Gd₃NCl₆ (space group #2) by DFT (r2SCAN) → ∂Eg/∂p 17.4 meV/GPa, calculated change in band gap per unit volumetric strain -0.58 eV, calculated derivative of the smallest direct gap with respect to ln V -0.62 eV, volume dependence of the magnetic moment, ∂ln m/∂ln V 0.01, bulk modulus 33.6 GPa
SrIrSiO6 (space group P312) by DFT (r2SCAN) → ∂Eg/∂p -3.5 meV/GPa, calculated change in band gap per unit volumetric strain 0.40 eV, calculated derivative of the smallest direct gap with respect to ln V 0.40 eV, volume dependence of the magnetic moment, ∂ln m/∂ln V 0.03, bulk modulus 115 GPa